DFT results

AlMg$_{4}$Y$_{5}$ [P4/mmm, tetragonal]; DFT-r2SCAN; slope of ln(magnetic moment) vs. ln(volume) -0.69; hydrostatic bulk modulus 47.5 GPa